DFT results

Compound  System  Method  Remark  Result
clean W(110)  reaction Mo(cht)(CO)3 → C10H7MoO3* + H* (by C-H scission; Mo(cht)(CO)3 = tricarbonyl(cycloheptatriene)molybdenum) at a full inhibitor layer of butanethiol (bound by BuSH → C4H9S* + ½ H2; 6.1 per nm²), in-plane cell area 1.48 nm², pressure of the gas 10 Pa  transition-state theory on r2SCAN+rVV10  not checked against measurements; from a constrained structure, not a true saddle; its electronic state is in doubt; the final products' energy is unknown; the inhibitors move aside, over an unknown barrier; with estimated vibrations  log10 of the site-normalised net rate (s⁻¹) at 150 °C, parallel reactions not considered -81.3; log10 of the site-normalised net rate (s⁻¹) at 250 °C, parallel reactions not considered -66.7; log10 of the site-normalised net rate (s⁻¹) at 350 °C, parallel reactions not considered -56.7
amorphous Al2O3 with 7.2 OH per nm²  reaction O-[C6H12BO2]* + MoO2Cl2 → O-MoO2Cl* + [C6H12BO2]Cl at a full inhibitor layer of pinacolborane (bound by HBpin + H* → BC6H12O2* + H2; 2.7 per nm²), 1.11 nm² cell  HSE06-D3(BJ)//r2SCAN+rVV10  not checked against measurements; one patch of a glass that a learned potential made; the slab has a lower form  ΔE_rxn (separated reactants → adsorbed products) -0.09 eV; ΔE_r for non-interacting reactants going to non-interacting products 0.33 eV